First-principles data

* amorphous mixed oxide of indium, gallium and zinc in the atomic proportions 3:2:1, O atom (bonded to 2 Ga and 1 Zn; 2.86 Å from the defect) at an O vacancy with one H 2.9 Å away (charge -1; as H on metal; the missing O was bonded to 1 In, 1 Ga and 2 Zn; the metals nearest to the vacant site are Ga at 1.7 Å, In at 1.9 Å, Zn at 2.2 Å, Zn at 2.3 Å and In at 3.6 Å): HSE06 on r2SCAN geometries (remark: such values missed their lab check; a learned potential made the glass; it may ionize in a larger cell; metals trap two of the electrons, and in HSE06 such forms are almost never as stable as charge +1) ¹⁷O QCC (C_Q) 5.34 MHz